Within B3LYP-D4/C-PCM, the intermediate in the aqueous cleavage of the Ge-N bond of Ge(OH)3-NHGeH3 (a cluster model of germanium oxynitride) by water (3 further explicit waters, in pure water, associative path; at this point: adduct) is found to have a germanium–nitrogen separation along the bond to the leaving group of 2.052 Å.